First-principles data

When Ga2Ca3P4 in Pnnm (for T = 300 K) is calculated with DFT (r2SCAN), the phonon thermal conductivity (κ_ph) is 3.6 W m⁻¹ K⁻¹, the isotopically pure lattice thermal conductivity is 3.7 W m⁻¹ K⁻¹, the κ_L at 100 nm grain size is 2.5 W m⁻¹ K⁻¹, the phononic thermal diffusivity is 2.1 mm²/s, the C_V per unit volume is 1.71 MJ/(m³ K) and the anharmonic phonon linewidth as a percentage of phonon frequency (weighted by heat capacity) is 1.6. When Na2Cu4S3 in C2/m is calculated with r²SCAN with spin–orbit coupling (remark: The undoped crystal's own electrons and holes change the coefficient by 10 μV/K or more up to 10¹⁹ per cm³ at 300 K, up to 10²⁰ at 600 K and up to 10²⁰ at 900 K, and the second set's often at heavier doping and lower temperature too. Those values hang on the gap, and on giving electrons and holes the same relaxation time. r2SCAN usually makes a gap too narrow. HSE06 gives these bands a gap of 0.78 eV), the σ/τ (undoped, 300 K) is 0.14 ×10¹⁸ per Ω m s, the σ/τ (undoped, 600 K) is 1.2 ×10¹⁸ per Ω m s and the σ/τ (undoped, 900 K) is 3.2 ×10¹⁸ per Ω m s. We ran DFT (r2SCAN) on Bi2TmO4Br in P4/mmm (for T = 600 K) and found that its 50% thermal conductivity accumulation frequency at 100 nm grain size is 62 1/cm and its 90% thermal conductivity accumulation frequency at 100 nm grain size is 335 1/cm. We ran HSE06 with spin–orbit coupling on positive charge carriers (holes) in VCu3Se2S2 in Cmm2 and found that its Seebeck coefficient at 600 K and a carrier concentration of 1e+18 cm⁻³ is 623 μV/K, its Seebeck coefficient at 600 K and a carrier concentration of 1e+19 cm⁻³ is 428 μV/K, its Seebeck coefficient at 600 K and a carrier concentration of 1e+20 cm⁻³ is 252 μV/K and its Seebeck coefficient at 600 K and a carrier concentration of 1e+21 cm⁻³ is 116 μV/K.